## intermetallic BaTi₁₂Tc₁₀Bi₂ (space group P4/mmm)
r2SCAN meta-GGA results
density: 7.91 g/cm³
energy above competing phases: 0 meV/atom
cohesive energy: 5.58 eV/atom
states at Fermi level: 0.72 per eV per atom